First-principles data

Crystal & Space group & Functional & Rigidity modulus [GPa] & Elastic modulus (E) [GPa] & measured \\
\hline
AuGeTe & Pca21 & r2SCAN+rVV10 & 27 & 73 & - \\
rhombohedral Sr$_{2}$PdZn & R3m & DFT (r2SCAN) & 10 & 26 & - \\
hexagonal BaPt$_{3}$In$_{2}$ & P6/mmm & DFT (r2SCAN) & 50 & 129 & - \\
Hf3Te2 & I4/mmm & r2SCAN+rVV10 & 38 & 94 & - \\
chalcopyrite BeSiN$_{2}$ & I$\bar{4}$2d & DFT (r2SCAN) & 188 & 447 & - \\
rhombohedral CaZrMo(PO$_{4}$)$_{3}$ & R3c & r2SCAN+U & 52 & 138 & - \\
tetragonal Ti$_{8}$AlC$_{4}$ & I4/m & DFT (r2SCAN) & 73 & 190 & - \\
cubic Mg$_{2}$Ge & - & r2SCAN+rVV10 & 50 & 116 & shear modulus 46.8 GPa (Voigt average from measured stiffnesses) \\
monoclinic NbMoSi$_{4}$ & P2 & DFT (r2SCAN) & 159 & 377 & - \\
cubic RhAsSe & P2$_{1}$3 & r2SCAN+rVV10 & 94 & 234 & - \\
monoclinic Ca$_{7}$Hf$_{12}$SnO$_{32}$ & Cm & DFT (r2SCAN) & 51 & 134 & - \\
rutile-type RhO$_{2}$ & - & DFT (PBEsol) & 101 & 269 & - \\